Crystal & Case & Theory & Remark & Result \\
\hline
a-InGaZnO (In:Ga:Zn = 5:1:3) & O atom (bonded to 2 In and 2 Zn; 2.99 Å from the defect) at an O vacancy holding one H (charge -1; as H on metal; the missing O was bonded to 4 In; nearest metals In at 1.8 Å, In at 1.9 Å, In at 2.1 Å, In at 2.8 Å and Ga at 3.7 Å) & DFT-r2SCAN & not checked against measurements; a learned potential made the glass; it may ionize in a larger cell; metals trap two of the electrons, and in HSE06 such forms are almost never as stable as charge +1; without the cell's charged background, about 0.2 eV higher per unit of positive charge; with the core hole its sign may differ & initial-state O 1s binding-energy shift (relative to its element's mean in the defect-free film) 0.33 eV; initial-state O 1s binding-energy shift (relative to the same atom without the defect) 0.08 eV \\
amorphous In-Ga oxide (In:Ga = 1:2) & In atom (bonded to 6 O; 3.50 Å from the defect) at an O vacancy holding one H (charge -1; as H on metal; the missing O was bonded to 3 Ga; nearest metals Ga at 2.0 Å, Ga at 2.0 Å, Ga at 2.6 Å, In at 3.2 Å and Ga at 3.3 Å) & DFT-r2SCAN & not checked against measurements; a learned potential made the glass; metals trap two of the electrons, and in HSE06 such forms are almost never as stable as charge +1; without the cell's charged background, about 0.2 eV higher per unit of positive charge; with the core hole its sign may differ & initial-state In 1s binding-energy shift (relative to its element's mean in the defect-free film) -0.16 eV; initial-state In 1s binding-energy shift (relative to the same atom without the defect) -0.07 eV \\